Simulation summary

With MACE-MPA-0 (machine-learned potential), we obtain for PtNiPd$_{2}$Ge$_{4}$ [Pm] (SL with (m, n) = (1, 1)) a bulk modulus B$_{0}$ of 123 GPa.

With DFT (PBE), we obtain for CuPt-ordered Ga$_{0.5}$Al$_{0.5}$As an orientationally averaged effective hole mass (harmonic average) of 0.149 m0.

Calculations on a sheet of MoTe2 (two layers, parallel, Te over Te) with DFT-LDA yield a theoretical electronic band gap of 1.06 eV.

Calculations on PbPd$_{2}$Ge [Pmn2$_{1}$] with PET-OMat-S (machine-learned potential) yield an enthalpy of formation of -0.35 eV atom⁻¹.

Calculations on a sheet of CdF2 with HSEsol yield a VBM depth below vacuum of 10.43 eV.

Calculations on a 2D form of ScSbSe$_{2}$Te with HSE06 hybrid DFT (remark: doubtful) yield an electron affinity (EA) of 3.90 eV.

With MACE-MPA-0+D3(BJ) (machine-learned potential), we obtain for wurtzite GaAs an isotropic shear modulus μ (Hill approximation) of 34.67 GPa, an aggregate Young's modulus Y (VRH) of 90.35 GPa, an elastic modulus C$_{11}$ of 123.8 GPa, an elastic modulus C$_{12}$ of 57.83 GPa, an elastic modulus C$_{13}$ of 41.01 GPa and an elastic modulus C$_{33}$ of 161.7 GPa. When GaAs (F-43m) is measured, the shear modulus is 46.6 GPa. When GaAs (zincblende, F-43m) is measured, the Young's modulus is 120.4 GPa (isotropic polycrystal average).

Calculations on CrFeC2 [P-6m2] with PET-OMat-S (machine-learned potential) yield an isotropic shear modulus μ (Hill approximation) of 88.54 GPa, an aggregate Young's modulus Y (VRH) of 237.3 GPa, a highest phonon frequency at q = 0 for the cell used in the calculation of 680.6 1/cm, a Poisson's ratio from the Hill-averaged bulk and shear moduli of 0.340, a polycrystalline longitudinal sound velocity of 7.953 km s⁻¹ and a polycrystalline transverse sound velocity of 3.914 km s⁻¹.

Calculations on Ga$_{2}$InN$_{3}$ [Imm2] with PBEsol+D3(BJ) yield an effective mass of electrons of 0.07 m0.

Calculations on a 2D form of MoS$_{2}$ (2L, θ = 180°, S-over-hollow registry) with HSE06 hybrid DFT yield a VBM depth below vacuum of 5.87 eV.

Calculations on a 2D form of TiSe$_{2}$ (bilayer, parallel stacking, Se over Ti) with optB88-vdW yield a near-Fermi-level density of states (DOS, window half-width ≈ 0.2 eV) of 0.285 states/eV per atom.

With revPBE, we obtain for AlGaP2 [P-4m2] (4 + 4 superlattice) an effective mass of electrons of 0.37 m0.

Calculations on Pd$_{2}$LaGe$_{2}$ [I4/mmm] with r2SCAN meta-GGA yield a near-Fermi-level density of states (DOS, window half-width ≈ 0.4 eV) of 0.527 states/eV per atom.

Calculations on a 2D form of NbS$_{2}$ (bilayer, 180° twist, S on top of Nb) with PBE+D3(BJ) yield an a of 3.307 Å, a mean nearest-neighbour distance of 2.467 Å, an out-of-plane distance between the outermost atoms of 9.133 Å and a center-to-center interlayer distance of 5.998 Å.

Calculations on a 2D form of GaS (parallel-stacked bilayer, S on top of S) with r2SCAN+D3(BJ) yield a VBM depth below vacuum of 6.27 eV.

Calculations on InBN$_{2}$ [P3m1] with DFT (PBE) yield a theoretical electronic band gap of 0.82 eV.